Computed values

* Pd (111)/MgTiO3 (0001) (ilmenite structure): r2SCAN+rVV10 separation between the metal and substrate slabs 2.16 Å